Simulation summary

* ScNi2Au (P4/mmm), neutral Sc-on-Ni antisite, 32-atom cell, from the pure elements: HSE06 hybrid DFT (remark: doubtful: it includes the strain energy of another functional's geometry) formation energy 1.37 eV
* Y2Cu3Si (Fmmm), neutral Cu vacancy (site 1 of 2), 36-atom cell, from the pure elements: PET-MAD-S 1.6 (machine-learned potential) formation energy 0.90 eV
* tetragonal Ag1 Co1 Cu3 (I4mm, No. 107), neutral copper vacancy (next to 4 Ag, 4 Co and 4 Cu), 25-atom cell, from the pure elements: r2SCAN meta-GGA (remark: doubtful: the cells may be in different spin or electronic states, so their differences needn't come from the stated change) formation energy 0.80 eV
* Fe2Ir9Ni (P4/mmm), neutral Ni-on-Fe antisite, 48-atom cell, from the pure elements: DFT (PBEsol) (remark: doubtful: the cells may be in different spin or electronic states, so their differences needn't come from the stated change) formation energy 0.38 eV
* tetragonal Al2 C1 La1 Mn2 (P4/mmm, No. 123), neutral lanthanum vacancy, 24-atom cell, from the pure elements: HSE06 hybrid DFT (remark: doubtful: it includes the strain energy of another functional's geometry) formation energy 2.87 eV
* Sr4CaAl9 (R-3m), neutral O interstitial, 28-atom cell, from the pure elements: BLYP (remark: doubtful: it includes the strain energy of another functional's geometry) formation energy -4.57 eV
* monoclinic O1 Ti5 (C2/c, No. 15), neutral oxygen vacancy, 36-atom cell, Ti-rich: SG4 (remark: doubtful: it includes the strain energy of another functional's geometry) formation energy 0.17 eV
* orthorhombic Hf2 Nb1 O8 Ti1 (Cmm2, No. 35), neutral niobium-on-hafnium antisite (site 1 of 2), 24-atom cell, from the pure elements: OFR2 (remark: doubtful: it includes the strain energy of another functional's geometry) formation energy 2.82 eV
* rhombohedral C3 O1 Sc8 (R-3m, No. 166), neutral oxygen vacancy, 48-atom cell, from the pure elements: MACE-MPA-0 (machine-learned potential) formation energy 6.76 eV
* orthorhombic Hf1 N3 Zr5 (Cmmm, No. 65), neutral zirconium vacancy (site 3 of 4), 36-atom cell, from the pure elements: HSE06 hybrid DFT (remark: doubtful: it includes the strain energy of another functional's geometry) formation energy 4.41 eV
* Zn7S5SeTe (R3m), neutral Zn vacancy (site 2 of 7), 42-atom cell, from the pure elements: r2SCAN meta-GGA formation energy 2.89 eV
* monoclinic Nb1 S1 Se7 W3 (Pm, No. 6), neutral tungsten vacancy (site 3 of 3), 24-atom cell, from the pure elements: rVV10 formation energy 3.74 eV
* cubic Ag1 Pt7 (Fm-3m, No. 225), neutral silver-on-platinum antisite (next to 12 Pt), 32-atom cell, Pt-rich: r2SCAN+SOC formation energy 0.32 eV
* rhombohedral Cd2 Mg2 S3 Se1 (R3m, No. 160), neutral sulfur vacancy (site 1 of 3), 32-atom cell, from the pure elements: DFT (PBEsol) formation energy 3.51 eV
* tetragonal Ca2 Sn1 Zn1 (P4/mmm, No. 123), neutral tin vacancy, 32-atom cell, from the pure elements: HSE06 hybrid DFT (remark: doubtful: it includes the strain energy of another functional's geometry) formation energy 1.61 eV
* monoclinic Hg6 Se1 Te5 (P2, No. 3), neutral tellurium-on-mercury antisite (site 2 of 4), 24-atom cell, from the pure elements: WC (remark: doubtful: it includes the strain energy of another functional's geometry) formation energy 1.07 eV
* rhombohedral Mo1 N2 Zr1 (R-3, No. 148), neutral molybdenum vacancy (site 2 of 2), 48-atom cell, from the pure elements: DFT (PBEsol) (remark: doubtful: this method may have relaxed the cell to another structure than the given one) formation energy 1.88 eV
* Na3As-type trisodium phosphide, neutral phosphorus vacancy, 24-atom cell, P-rich: r2SCAN meta-GGA formation energy 3.35 eV
* V2W3CN4 (P3m1), neutral C vacancy, 40-atom cell, from the pure elements: BEEF-vdW (remark: doubtful: it includes the strain energy of another functional's geometry) formation energy 2.24 eV
* Li2TlGaSe4 (I-4), neutral Ga-on-Tl antisite, 64-atom cell, from the pure elements: DFT (PBEsol) formation energy -1.10 eV
* Ta6GaSb (Pm-3), neutral Ga vacancy, 32-atom cell, from the pure elements: PET-OMAD-S (machine-learned potential) formation energy 4.19 eV
* monoclinic Ca1 Pt2 Zn1 (C2/m, No. 12), neutral zinc vacancy (site 1 of 2), 36-atom cell, from the pure elements: SevenNet-l3i5 (machine-learned potential) formation energy 1.69 eV
* CdHg4S2Se3 (Imm2), neutral Hg interstitial, 30-atom cell, from the pure elements: PET-OMat-S (machine-learned potential) formation energy 1.33 eV
* TiNiGe (P4/nmm), neutral Ti-on-Ni antisite, 24-atom cell, from the pure elements: MACE-MPA-0 (machine-learned potential) formation energy 0.45 eV
* Sb2SeTe2 (P21/m), neutral Sb vacancy (next to 1 Se and 5 Te), 40-atom cell, from the pure elements: HSE06+D3(BJ) (remark: doubtful: it includes the strain energy of another functional's geometry) formation energy 2.01 eV
* palladous chloride, neutral chlorine vacancy in a sheet, 36-atom cell, Pd-rich: HSE06 hybrid DFT formation energy 1.09 eV
* elpasolite Rb<sub>2</sub>NaVF<sub>6</sub>, neutral sodium interstitial, 30-atom cell, from the pure elements: DFT (PBEsol) formation energy 0.73 eV
* rhombohedral Al1 C1 Ta2 (R3m, No. 160), neutral interstitial hydrogen atom, 28-atom cell, from the pure elements: r2SCAN meta-GGA formation energy 0.14 eV
* tetragonal Fe2 Ni3 Pd1 Pt2 (P4mm, No. 99), neutral nickel-on-iron antisite (next to 4 Ni, 4 Pd and 4 Pt), 32-atom cell, from the pure elements: GAM (remark: doubtful: it includes the strain energy of another functional's geometry) formation energy 0.43 eV
* cubic V2 W1 (Fd-3m, No. 227), neutral tungsten vacancy, 24-atom cell, W-rich: MACE-MPA-0 (machine-learned potential) formation energy 4.49 eV
* Ca2Ir2GaSi (P4mm), neutral H interstitial, 24-atom cell, from the pure elements: r2SCAN-L (remark: doubtful: it includes the strain energy of another functional's geometry) formation energy -0.45 eV
* orthorhombic Co1 Fe3 Ni3 Pt1 (Fmmm, No. 69), neutral platinum vacancy, 32-atom cell, from the pure elements: r2SCAN meta-GGA formation energy 2.49 eV